{"compound": "AgMg (110)/TiSi-terminated Ti5Si3 (10−11) (Mn5Si3 structure) interface", "method": "r2SCAN+rVV10", "work of interfacial separation per unit area [J/m^2]": 2.39, "adhesion energy W_ad (capped at twice the metal's surface energy) [J/m^2]": 2.18, "contact angle [deg]": 0, "interfacial separation [Å]": 1.41}
{"compound": "MgGa2 on GaP(001)", "method": "r²SCAN", "interfacial energy σ [J/m^2]": 0.58}
{"compound": "monoclinic Ni3Sn4 (100)/rhombohedral NaLuS2 (10-14) interface", "method": "r2SCAN+rVV10 with HSE06 band edges", "remark": "this method failed a lab check: a barrier's change between two metals on one substrate", "n-type Schottky barrier [eV]": 1.23, "p-type Schottky barrier [eV]": 2.02}
{"compound": "Ru2Si on CdSe (0001)", "method": "r2SCAN with HSE06 band edges", "remark": "this method failed a lab check: a barrier's change between two contacts on one III–V crystal; this method failed a lab check: a barrier's change between two nitrides or other such compounds on Si or Ge", "n-type Schottky barrier [eV]": -0.37, "p-type Schottky barrier [eV]": 1.79}
{"compound": "a-SiO2/largely crystalline HfO2 stack with a dipole layer of 75% Dy/25% Ge oxide", "method": "r2SCAN with HSE06's opening", "remark": "a learned potential made the glass; 4f levels left out", "theoretical slab bandgap [eV]": 4.886}
{"compound": "rhombohedral Pd20Te7 (01-12)/orthorhombic MgB7 (010) interface", "method": "r2SCAN+rVV10 with HSE06 band edges", "remark": "this method failed a lab check: a barrier's change between two metals on one substrate", "n-type Schottky barrier [eV]": 1.33, "p-type Schottky barrier [eV]": 0.83}
{"compound": "film of tetragonal TiAl (110) on orthorhombic InGaN2 (100) [wurtzite (11-20)]", "method": "r2SCAN+rVV10", "remark": "this method failed a lab check: work of separation", "interface separation energy [J/m^2]": 3.39}
{"compound": "palladium contact on GaAs, Pd(001)/GaAs(001), with germanium on the gallium site at the interface", "system": "1.56×10¹⁴ cm⁻²", "method": "r²SCAN", "remark": "an idealized interface; this method failed its lab check on Si and Ge", "Φ_Bn [eV]": 0.51, "hole Schottky barrier height [eV]": 0.45}